The reaction Mo(CO)6 → Mo(CO)5* + CO* at a full inhibitor layer of bis(dimethylamino)dimethylsilane (bound by SiMe2(NMe2)2 → SiC4H12N* + C2H6N*; 1.1 per nm²), less one molecule per cell, on pristine (100) surface of TiN (A = 1.78 nm² per cell) was studied in rev-vdW-DF2//r2SCAN+rVV10 (remark: not checked against measurements; its electronic state is in doubt), where its adsorbed-product state energy with respect to the isolated reactants equals -1.84 eV.
The reaction Hf(NMe2)4 → C8H23HfN4* + H* (by C-H scission; Hf(NMe2)4 = tetrakis(dimethylamido)hafnium) on H/Ru(0001) (θ = 1 ML, fcc hollows) (A = 1.01 nm² per cell) was studied in rev-vdW-DF2//r2SCAN+rVV10 (remark: not checked against measurements), where its adsorbed-product state energy with respect to the isolated reactants equals -0.21 eV.
The reaction Ru(tmm)(CO)3 → RuC7H6O3* (in which the surface's O-H bond parts; Ru(tmm)(CO)3 = tricarbonyl(trimethylenemethane)ruthenium) at a full inhibitor layer of aniline (bound by aniline + OH* → C6H6N* + H2O; 3.3 per nm²), less one molecule per cell, on hydroxylated hexagonal La2O3(0001), with 10.0 OH per nm² (1.20 nm² cell, gas at 10 Pa) was studied in transition-state theory on HSE06-D3(BJ)//r2SCAN+rVV10 (remark: not checked against measurements; other bonds change too; the slab has a lower form; the surface has many forms, and lower ones may exist; with estimated vibrations), where its log10 of the back-reaction rate constant in s⁻¹ at 250 °C equals 4.0.
Within optB88-vdW//r2SCAN+rVV10, the reaction MoO2Cl2 → MoOCl2* + O* at a full inhibitor layer of pyridine (bound by pyridine → C5H4N* + ½ H2; 4.6 per nm²) on clean molybdenum (110) surface (A = 1.54 nm² per cell) (remark: not checked against measurements; other bonds change too; the inhibitors move aside, over an unknown barrier) is found to have an adsorbed-product state energy with respect to the isolated reactants of -2.58 eV.
The reaction O-H* + Hf(NMe2)4 → O-Hf(NMe2)3* + HNMe2 (Hf(NMe2)4 = tetrakis(dimethylamido)hafnium) at a full inhibitor layer of (3-aminopropyl)triethoxysilane (bound by APTES + H* → SiC7H18NO2* + C2H6O; 1.7 per nm²) on a-HfO2 slab with 6.7 surface OH per nm² (A = 1.19 nm² per cell) was studied in rev-vdW-DF2//r2SCAN+rVV10 (remark: not checked against measurements; one patch of a glass that a learned potential made), where its adsorbed-product state energy with respect to the isolated reactants equals 0.30 eV.
Within transition-state theory on rev-vdW-DF2//r2SCAN+rVV10, MoOCl4 adsorbed on amorphous SiO2 bearing 4.1 fluorine atoms per square nanometer (A = 1.45 nm² per cell) (remark: not checked against measurements; one patch of a glass that a learned potential made; the slab has a lower form) is found to have an Arrhenius desorption activation energy of the intact molecule at 250 °C of 0.44 eV, a lg(k_des/s⁻¹), molecular desorption, T = 150 °C of 11.7 and a lg(k_des/s⁻¹), molecular desorption, T = 250 °C of 12.7.
Within HSE06-D3(BJ)//r2SCAN+rVV10, the reaction Mo(cht)(CO)2* + H2 → MoH(CO)2(cht·H)* (and then MoC9H10O2 leaves to the gas) on Si(100)-(2×1), with one H on each dimer atom, carrying the product of Mo(cht)(CO)3 → Mo(cht)(CO)2* + CO (A = 1.18 nm² per cell) (remark: not checked against measurements) is found to have an activation barrier from the adsorbed state of 1.25 eV, an E_TS relative to the separated reactants of 1.18 eV, an adsorbed-product state energy with respect to the isolated reactants of 0.50 eV, a reaction energy between isolated reactants and isolated products of 1.15 eV and a gaseous product desorption energy of 0.65 eV.
Within transition-state theory on r2SCAN+rVV10, the reaction N-H* + Hf(NMe2)4 → N-Hf(NMe2)3* + HNMe2 (Hf(NMe2)4 = tetrakis(dimethylamido)hafnium) on β-Si3N4(0001) surface terminated with 6.0 Si-H and 6.0 NH groups per nm² (1.50 nm² supercell, gas pressure 10 Pa) (remark: this method missed its lab check on sticking probabilities) is found to have an Arrhenius activation energy of the reaction from the adsorbed state at 250 °C of 1.06 eV, a log10 of the frequency factor for reaction of the adsorbed molecule in s⁻¹ at 250 °C of 10.0, a lg(k/s⁻¹) for the reaction starting from the adsorbed state, 250 °C of -0.2, a log10 of the back-reaction rate constant in s⁻¹ at 250 °C of 12.2 and a log10 of the reaction probability at 250 °C of -14.1.
The reaction [C4H9S]* + HfCp(OMe)3 → OMe* + [C4H9S]Hf(C5H5)(OMe)2 (HfCp(OMe)3 = (cyclopentadienyl)trimethoxohafnium) at a full inhibitor layer of butanethiol (bound by BuSH → C4H9S* + ½ H2; 6.1 per nm²) on bare W(110) (1.48 nm² cell, gas at 10 Pa) was studied in transition-state theory on r2SCAN+rVV10 (remark: not checked against measurements; an inhibitor lifts off the surface, over an unknown barrier; from a constrained structure, not a true saddle; with estimated vibrations), where its log10 of the frequency factor for reaction of the adsorbed molecule in s⁻¹ at 250 °C equals 7.1 and its lg(k/s⁻¹) for the reaction starting from the adsorbed state, 250 °C equals -57.2.
The reaction Hf(MeCp)2Me2 → Hf(MeCp)2Me* + Me* (Hf(MeCp)2Me2 = dimethylbis(methylcyclopentadienyl)hafnium) at a full inhibitor layer of butanethiol (bound by BuSH → C4H9S* + ½ H2; 6.1 per nm²), less one molecule per cell, on bare Cu(111) (1.48 nm² cell) was studied in rev-vdW-DF2//r2SCAN+rVV10 (remark: not checked against measurements; a product has no bond to the surface, and might desorb; a surface atom is drawn up, over an unknown barrier; the inhibitors move aside, over an unknown barrier), where its adsorbed-product state energy with respect to the isolated reactants equals 1.60 eV.
The reaction C6H9* + H2 → hexyne + H* at a full inhibitor layer of 3-hexyne (bound by hexyne → C6H9* + ½ H2; 3.4 per nm²) on clean cobalt (0001) surface (1.47 nm² supercell, gas pressure 10 Pa) was studied in transition-state theory on r2SCAN+rVV10 (remark: this method missed its lab check on layers' densities and losses; a higher saddle may lie on the way; a lower path may exist), where its log10 of the frequency factor for reaction of the adsorbed molecule in s⁻¹ at 250 °C equals 9.0, its lg(k/s⁻¹) for the reaction starting from the adsorbed state, 250 °C equals 11.5, its log10 of the back-reaction rate constant in s⁻¹ at 250 °C equals 7.6 and its log10 of the reaction probability at 250 °C equals -5.6.
MoO2Cl2 adsorbed on a full inhibitor layer of acetic acid (bound by AcOH + OH* → C2H3O2* + H2O; 4.1 per nm²), less one molecule per cell, on amorphous MoO3 with an OH density of 4.1 nm⁻², as a model of native Mo oxide (1.46 nm² supercell, gas pressure 10 Pa) was studied in transition-state theory on rev-vdW-DF2//r2SCAN+rVV10 (remark: not checked against measurements; a structure isn't fully relaxed; one patch of a glass that a learned potential made; the reference layer relaxed to a lower form; with estimated vibrations), where its log10 θ_mol,eq (fractional, non-reactive) at 400 °C equals -10.4.
The reaction [C6H6N]* + MoCl5 → Cl* + [C6H6N]MoCl4 at a full inhibitor layer of aniline (bound by aniline + OH* → C6H6N* + H2O; 3.8 per nm²) on disordered RuO2 on Ru(0001) with an OH density of 3.8 nm⁻² (ruthenium native-oxide model) (A = 1.57 nm² per cell) was studied in rev-vdW-DF2//r2SCAN+rVV10 (remark: not checked against measurements; a structure isn't fully relaxed; from a constrained structure, not a true saddle; its electronic state is in doubt; one patch of a glass that a learned potential made), where its E_TS relative to the separated reactants equals 0.31 eV.
MoCl5 adsorbed on a full inhibitor layer of butylphosphonic acid (bound by BuPO3H2 → PC4H10O3* + ½ H2; 5.2 per nm²), less one molecule per cell, on bare c-TaN(100) (distorted) (A = 1.54 nm² per cell) was studied in transition-state theory on rev-vdW-DF2//r2SCAN+rVV10 (remark: not checked against measurements; each molecule is taken to wait as the bound ion; its electronic state is in doubt; the adsorbed precursor is ionized, so this holds only at about one per cell; the ideal slab's distortion is peculiar to this cell; the reference layer relaxed to a lower form; with estimated vibrations), where its Arrhenius desorption activation energy of the intact molecule at 400 °C equals 1.77 eV, its lg(k_des/s⁻¹), molecular desorption, T = 250 °C equals -0.2, its lg(k_des/s⁻¹), molecular desorption, T = 400 °C equals 3.6 and its lg(k_des/s⁻¹), molecular desorption, T = 550 °C equals 6.0.
The reaction [C6H6N]* + Hf(NMe2)4 → NMe2* + [C6H6N]Hf(NMe2)3 (Hf(NMe2)4 = tetrakis(dimethylamido)hafnium) at a full inhibitor layer of aniline (bound by aniline + OH* → C6H6N* + H2O; 4.9 per nm²), less one molecule per cell, on (0001)-oriented wurtzite ZnO with a hydroxyl-terminated surface carrying 5.6 bridged OH groups/nm² (1.44 nm² supercell, gas pressure 10 Pa) was studied in transition-state theory on rev-vdW-DF2//r2SCAN+rVV10 (remark: not checked against measurements; a surface atom is drawn up, over an unknown barrier; in the adsorbed product the ligand only bridges to the surface; other bonds change too; the polar slab has an unscreened field; with estimated vibrations), where its activation energy from the local Arrhenius slope for gaseous product desorption at 250 °C equals 1.25 eV and its lg(k_des/s⁻¹) for gaseous product desorption, T = 250 °C equals 11.3.
Mo(CO)6 adsorbed on clean iridium (111) surface (A = 1.02 nm² per cell) was studied in RPBE//r2SCAN+rVV10 (remark: not checked against measurements), where its non-dissociative adsorption energy (negative if bound) equals 0.46 eV.
The reaction MoH(C5H5)2* + H2 → MoH2(C5H5)2* + H* (with that H on an atom that held the fragment, and then MoC10H12 leaves to the gas) on a-Ta2O5/O-MoH(C5H5)2* with 4.7 OH nm⁻², formed via O-H* + MoCp2H2 → O-MoH(C5H5)2* + H2 (A = 1.27 nm² per cell) was studied in optB88-vdW//r2SCAN+rVV10 (remark: not checked against measurements; one patch of a glass that a learned potential made; the precursor's own reaction is doubtful; the slab has a lower form), where its adsorbed-product state energy with respect to the isolated reactants equals -0.16 eV, its reaction energy between isolated reactants and isolated products equals 1.29 eV and its gaseous product desorption energy equals 1.45 eV.
Within transition-state theory on rev-vdW-DF2//r2SCAN+rVV10 (no better than guessing on published processes), the initial uptake of dichlorobis(cyclopentadienyl)hafnium with no inhibitor on bare Co(0001) versus amorphous SiO2 with 4.1 OH per nm² (precursor at 10 Pa) (remark: this method missed its lab check on sticking probabilities; first steps on ideal surfaces, not a film's selectivity; one patch of a glass that a learned potential made; the reference surface relaxed to a lower form; the slab has a lower form; this approach missed its lab check on selectivity; uptake on Co(0001) may be too high; uptake on SiO2 may be too low) is found to have a log10[uptake rate on Co(0001) / uptake rate on SiO2] at 150 °C of 3.9, a log10[uptake rate on Co(0001) / uptake rate on SiO2] at 250 °C of 4.5 and a log10[uptake rate on Co(0001) / uptake rate on SiO2] at 350 °C of 4.9.
The reaction O-[C3H9Si]* + MoO2Cl2 → O-MoO2Cl* + [C3H9Si]Cl at a full inhibitor layer of (dimethylamino)trimethylsilane (bound by SiMe3(NMe2) + H* → SiC3H9* + C2H7N; 3.0 per nm²) on hydroxylated monoclinic ZrO2 (-111) surface with a bridging OH density of 4.5 nm⁻² (1.33 nm² supercell, gas pressure 10 Pa) was studied in transition-state theory on HSE06-D3(BJ)//r2SCAN+rVV10 (remark: not checked against measurements; from a constrained structure, not a true saddle; the top may be a constrained point on the way into the layer; with estimated vibrations), where its log10 of the net rate per site in s⁻¹ at 250 °C, for this reaction in the absence of competing ones equals -7.1, its log10 of the net rate per site in s⁻¹ at 400 °C, for this reaction in the absence of competing ones equals -6.0 and its log10 of the net rate per site in s⁻¹ at 550 °C, for this reaction in the absence of competing ones equals -5.2.
Within transition-state theory on r2SCAN+rVV10, the reaction Mo(CO)6 → Mo(CO)5* + CO on (3 OH + 1 H2O) per 4 top Ga atoms on GaN(0001) (1.05 nm² supercell, gas pressure 10 Pa) (remark: not checked against measurements; the polar slab has an unscreened field; the slab has a lower form) is found to have an activation energy from the local Arrhenius slope for gaseous product desorption at 250 °C of 0.10 eV, a log10 of the frequency factor for desorption of the gaseous product in s⁻¹ at 250 °C of 13.8 and a lg(k_des/s⁻¹) for gaseous product desorption, T = 250 °C of 12.9.